According to DFT (r2SCAN), SrPdGe in P213 has a plasma frequency of 2.47 eV, a rms Fermi velocity of 5.23 ×10⁵ m/s and a resistivity times mean free path of 42.9 ×10⁻¹⁶ Ω m².

According to DFT (r2SCAN), SnCoMn2 in #44 has a states at Fermi level with spin-orbit coupling of 0.56 per eV per atom.

At the DFT (r2SCAN) level, Al2Ge2O7 in #15 shows an elastic constant (C46) of -1.3 GPa.

According to DFT (r2SCAN), YPSe in #62 has an elastic constant (C11) of 163 GPa, an elastic constant (C12) of 13.3 GPa, an elastic constant (C13) of 48.3 GPa, an elastic constant (C22) of 183 GPa, an elastic constant (C23) of 39.2 GPa and an elastic constant (C33) of 129 GPa.

At the r2SCAN+rVV10 level, Sn2SiS4 in #11 shows a density of 3.87 g/cm³. Experiment gives Sn2SiS4 (monoclinic, P21/c) a density of 3.869 g/cm³ (X-ray density).

According to DFT (r2SCAN), Pd7GaAs2 in I4/mmm has a mean interband ε2 from 800 to 2500 nm of 39.

At the DFT (r2SCAN) level, Pt3Co2Fe in #65 shows a volume of 13.6 Å³/atom.

At the r2SCAN+rVV10 level, Ba5As4 in #64 shows an electrons per atom (filled shells, Ba 5p) of 6.0, a band centre from the valence band top (filled shells, Ba 5p) of -13.44 eV, an electrons per atom (filled shells, As 4s) of 1.8, a band centre from the valence band top (filled shells, As 4s) of -9.41 eV, an electrons per atom (filled shells, As 4p) of 4.7 and a band centre from the valence band top (filled shells, As 4p) of -1.44 eV.

At the DFT (r2SCAN) level, the Mössbauer hyperfine parameters of 119Sn in SnPd3Ba in #74 shows an isomer shift against CaSnO3 or SnO2 (Sn) of 1.71 mm/s, a quadrupole splitting (Sn) of 1.52 mm/s, a field gradient Vzz (Sn) of -18.3 ×10²¹ V/m² and a field gradient's asymmetry (Sn) of 0.20.

At the r2SCAN shifted to the HSE06 gap level, PuOsH5 in Cmcm shows a calculated onset above band gap of 0.05 eV, an onset of direct absorption at 10 per μm of 2.65 eV, a direct absorption at 589 nm of 0.00 per μm and an efficiency of an ideal solar cell 0.5 μm thick by direct absorption of 14.6 %.

According to r2SCAN+U, CrIn2F5 in #2 has a magnetisation of 0.26 T.

According to DFT (r2SCAN), PdY2La in #123 has an electrons per atom (filled shells, Pd 4d) of 9.3 and a band centre from the Fermi level (filled shells, Pd 4d) of -3.36 eV.

According to r2SCAN+SOC, C11H10N2 in P-1 has a valence spin splitting of 0.00 meV, a valence spin splitting coefficient α of 0.00 eV Å, a conduction spin splitting of 0.00 meV and a conduction spin splitting coefficient α of 0.00 eV Å.

According to DFT (r2SCAN), Cu2YErO4 in #164 has a field gradient Vzz (Y) of 11.2 ×10²¹ V/m², a field gradient's asymmetry (Y) of 0.00, a field gradient Vzz (Cu) of -9.02 ×10²¹ V/m², a field gradient's asymmetry (Cu) of 0.00, a quadrupole coupling size (Cu) of 48.0 MHz and a highest NQR line (Cu) of 24.0 MHz.

At the r2SCAN+rVV10 level, TbDyI6 in C2 shows a volume of 42.5 Å³/atom.

According to DFT (r2SCAN), VSi2 in #139 has a field gradient Vzz (V) of -1.84 ×10²¹ V/m², a field gradient's asymmetry (V) of 0.00, a quadrupole coupling size (V) of 2.32 MHz, a highest NQR line (V) of 0.497 MHz, a field gradient Vzz (Si) of -0.86 ×10²¹ V/m² and a field gradient's asymmetry (Si) of 0.00.

At the r2SCAN+rVV10 level, BiRhBaSb in #63 shows a mean Bader basin volume (Ba) of 27.6 Å³, a mean Bader basin volume (Rh) of 23.1 Å³, a mean Bader basin volume (Bi) of 26.9 Å³ and a mean Bader basin volume (Sb) of 35.7 Å³.

At the DFT (r2SCAN) level, Ta10MgBa4O30 in #44 shows a volume of 13.4 Å³/atom.

According to r2SCAN+rVV10, IrRhLa4Te2 in #10 has a states at the Fermi level per eV per atom of its element (La 5d) of 0.86, a states at the Fermi level per eV per atom of its element (La 4f) of 0.077, a states at the Fermi level per eV per atom of its element (Rh 4d) of 0.095, a states at the Fermi level per eV per atom of its element (Ir 5d) of 0.081, a states at the Fermi level per eV per atom of its element (Te 5s) of 0.014 and a states at the Fermi level per eV per atom of its element (Te 5p) of 0.17.

At the DFT (r2SCAN) level, CrMo4Ti in #12 shows a plasma frequency of 5.11 eV, a rms Fermi velocity of 5.27 ×10⁵ m/s, a resistivity times mean free path of 10.8 ×10⁻¹⁶ Ω m², a lowest plasma frequency of 4.92 eV, a highest plasma frequency of 5.33 eV and a resistivity times mean free path along best axis of 10.1 ×10⁻¹⁶ Ω m².

At the r2SCAN+rVV10 level, C20H24F6N6O2Si in #2 shows an elastic constant (C45) of 0.5 GPa, an elastic constant (C46) of 1.9 GPa and an elastic constant (C56) of 0.7 GPa.

According to DFT (r2SCAN), YRh2Ga5 in Immm has a states at the Fermi level per eV per atom of its element (Y 4d) of 0.47, a states at the Fermi level per eV per atom of its element (Rh 4d) of 0.46, a states at the Fermi level per eV per atom of its element (Ga 4s) of 0.033 and a states at the Fermi level per eV per atom of its element (Ga 4p) of 0.27.

According to DFT (r2SCAN), Bi2AlZr3Hf3 in #189 has an interband ε2 (0.5 eV) of 25, an interband ε2 (0.75 eV) of 28, an interband ε2 (1 eV) of 37, an interband ε2 (1.25 eV) of 32, an interband ε2 (1.5 eV) of 25 and an interband ε2 (2 eV) of 25.

At the DFT (r2SCAN) level, La2MnIr4P3 in P-4m2 shows a log moment slope with log volume of 0.90 and a hydrostatic bulk modulus of 179 GPa.

According to r2SCAN+U shifted to the HSE06 gap, CoCs2P4O12 in #14 has a refractive index at 589 nm (nearly perpendicular to the bc plane) of 1.57, a refractive index at 589 nm (along b) of 1.58 and a refractive index at 589 nm (at 9° from c) of 1.58.

According to r2SCAN+rVV10, PuCeH2Cl4 in #187 has a distance to the next valence band of its spin of 0.32 eV.

At the DFT (r2SCAN) level, Au4Mg4Sr3 in #71 shows a wavelength (dip in reflectance) of 480 nm and a reflectance (dip in reflectance) of 59 %.

According to hybrid DFT (HSE06), PbTlCs in #8 has a calculated band gap of 0.00 eV.

At the DFT (r2SCAN) level, ErNaO2 in #166 (remark: 4f levels left out) shows an energy above hull of 6 meV/atom and a density of 6.90 g/cm³.

At the DFT (r2SCAN) level, YPt2Al in P63/mmc shows a field gradient Vzz (Y) of -4.99 ×10²¹ V/m², a field gradient's asymmetry (Y) of 0.00, a field gradient Vzz (Al) of 2.92 ×10²¹ V/m², a field gradient's asymmetry (Al) of 0.00, a quadrupole coupling size (Al) of 10.4 MHz and a highest NQR line (Al) of 3.11 MHz.

According to r2SCAN+U+rVV10 shifted to the HSE06 gap, hohmannite (Fe2O(SO4)2·8H2O) in #2 has an onset of direct absorption at 1 per μm of 4.12 eV, a calculated onset above band gap of 0.05 eV, an onset of direct absorption at 10 per μm of 4.17 eV, a direct absorption at 589 nm of 0.00 per μm and an efficiency of an ideal solar cell 0.5 μm thick by direct absorption of 0.0 %.

At the DFT (r2SCAN) level, Mn2FeGaN in C2/m shows a formation energy of -0.33 eV/atom.